Computed values

Crystal; Space group; System; Functional; Remark; Result
ordered Mg0.75Zn0.25O; P-43m, No. 215; substitutional chlorine impurity at the oxygen site; r2SCAN with HSE06 band edges; further charges may be stable; "(+1/0) charge transition level above the VBM 4.33 eV; (+1/0) charge transition level below the CBM 0.12 eV"
triclinic magnesium pyroborate; -; substitutional carbon impurity at the oxygen site, site 2i at 0.06 0.86 0.3, in the growth that favours it most; r2SCAN with HSE06 band edges; further charges may be stable; E_form at the VBM (q = -2) 12.44 eV
ordered BaSe0.5S0.5 (10-14) surface; R-3m, No. 166; terminated by Ba2SeS over Ba2SeS; r2SCAN+rVV10; -; "vertical relaxation of surface barium (negative towards the centre of the slab) -0.05 angstrom; vertical relaxation of surface selenium (negative towards the centre of the slab) 0.01 angstrom; vertical relaxation of surface sulfur (negative towards the centre of the slab) -0.09 angstrom"
Cu8Ge; I4/mmm; neutral Ge vacancy, Ge-rich; r2SCAN; -; E_form 0.9 eV
gallium nitride (GaN); -; defect pair of a substitutional silicon impurity at the gallium site and a substitutional tin impurity at the gallium site; r2SCAN; -; binding energy of the complex (energy cost of separating the pair) for (Si_Ga-Sn_Ga)^{+2} formed from Si_Ga^{+1} + Sn_Ga^{+1} -0.42 eV
palladium selenite (PdSeO3); P21/m, No. 11; -; r2SCAN+rVV10; -; "E_exf per unit area 25.8 meV Å⁻²; layer exfoliation energy (ΔE_exf) 64 meV atom⁻¹; monolayer E_vac − E_VBM 5.50 eV; single-layer electron affinity 4.04 eV"
bismuth thiophosphate (BiPS4); Ibca, No. 73; sulfur-on-bismuth antisite, site 8e at 0 0.25 0.11, in the growth that favours it most; r2SCAN+rVV10 with HSE06 band edges; further charges may be stable; "E_form at the VBM (q = +1) 0.53 eV; E_form at the VBM (q = -1) 1.86 eV"
calcite-type magnesium carbonate; -; substitutional aluminum impurity at the magnesium site; r2SCAN with HSE06 band edges; further charges may be stable; "N_unpaired (q = +1) 0.00; N_unpaired (q = 0) 1"
BaSc2Si3O10 (001) surface; P21/m, No. 11; terminated by 2 O (out of BaO2) over Ba (out of BaO2) and Si2O2; r2SCAN; -; vertical relaxation of surface oxygen (negative towards the centre of the slab) -0.10 angstrom
La2SbN (101) surface; P4/nmm, No. 129; terminated by Sb over La; r2SCAN+rVV10; -; vertical relaxation of surface antimony (negative towards the centre of the slab) -0.36 angstrom
θ-dinickel silicide (0001) surface; P63/mmc, No. 194; terminated by a half-occupied layer of Ni over NiSi; r2SCAN; -; mean in-plane tensile surface stress 1.5 N/m
kutnohorite CaMn(CO3)2 (01-12) surface; -; terminated by a half-occupied layer of O over a half-occupied layer of C2O2, a half-occupied layer of O and CaMn, from the bulk band edges; HSE06; -; electron affinity χ 1.8 eV
Tb(NO3)3; P21/c, No. 14; -; r2SCAN+rVV10; 4f levels left out; "E_exf per unit area 15.3 meV Å⁻²; layer exfoliation energy (ΔE_exf) 17 meV atom⁻¹; monolayer E_vac − E_VBM 8.60 eV; single-layer electron affinity 4.68 eV; overall nucleus-to-nucleus thickness of the 2D sheet 9.56 angstrom"
Sc6InS3 (001) surface; P21/m, No. 11; terminated by a half-occupied layer of Sc over a half-occupied layer of S, a half-occupied layer of Sc, a half-occupied layer of Sc, a half-occupied layer of S, a half-occupied layer of Sc and In; r2SCAN; -; E_surf 1.2 J/m2
Zr2As2TeSe (011) surface; Imm2, No. 44; terminated by Te over As; r2SCAN; -; E_vac − EF 5.1 eV
Ni2AlO4 (110) surface; Fd-3m, No. 227; terminated by a half-occupied layer of NiO2 over NiAlO2; r2SCAN; -; E_vac − EF 6.2 eV
HgCdSeS; R3m, No. 160; mercury-on-cadmium antisite, in the growth that favours it most; r2SCAN+rVV10 with HSE06 band edges; -; E_form at the VBM (q = 0) 0.02 eV
hafnium oxide (HfO2); Pca21, No. 29; defect pair of a substitutional nitrogen impurity at the oxygen site and a substitutional silicon impurity at the hafnium site; PBE0; -; "binding energy of the complex (energy cost of separating the pair) for (N_O-Si_Hf)^{+3} formed from N_O^{+3} + Si_Hf^{0} 2.35 eV; binding energy of the complex (energy cost of separating the pair) for (N_O-Si_Hf)^{+1} formed from N_O^{+1} + Si_Hf^{0} 1.33 eV; binding energy of the complex (energy cost of separating the pair) for (N_O-Si_Hf)^{-1} formed from N_O^{-1} + Si_Hf^{0} 0.38 eV"
BeS0.754Se0.246; F-43m, No. 216; random substitutional alloy; r2SCAN; -; "mixing energy per atom (ΔE_mix) 10.1 meV atom⁻¹; Ω (regular solution model) 0.109 eV per shared site; ρ 2.90 g/cc; excess volume relative to Vegard's law 0.0 %"
HgCd2Te3; Cmc21, No. 36; tellurium vacancy, site 4a at 0 0.17 0.37, in the growth that favours it most; r2SCAN+rVV10 with HSE06 band edges; -; "E_form at the VBM (q = +2) 0.81 eV; E_form at the VBM (q = 0) 1.47 eV; E_form at the VBM (q = -1) 2.83 eV; E_form at the VBM (q = -2) 3.41 eV"
aluminum nitride (AlN); -; defect pair of a substitutional gallium impurity at the aluminum site and a substitutional zirconium impurity at the aluminum site; r2SCAN; -; lowest energy found at a separation of 4.37 Å relative to the nearest-neighbor pair (charge state +1) 0.00 eV
GaP; F-43m; Zn migration by the interstitial mechanism, zinc-blende, charge +2; HSE06; -; 3D migration barrier 0.66 eV
YRu2P2 (101) surface; I4/mmm, No. 139; terminated by P over Ru; r2SCAN; -; vertical relaxation of surface phosphorus (negative towards the centre of the slab) 0.05 angstrom
wurtz-stannite Cu2CdSiSe4; -; substitutional chromium impurity at the copper site; r2SCAN with HSE06 band edges; -; "zero-phonon line energy E_ZPL for capture of a hole by the defect with charge 0 0.81 eV; reorganisation energy λ for hole capture by a centre of charge 0 0.11 eV; Eem (radiative h⁺ capture, initial charge 0) 0.70 eV; emission bandwidth at 300 K for hole capture by a center of charge 0 0.18 eV"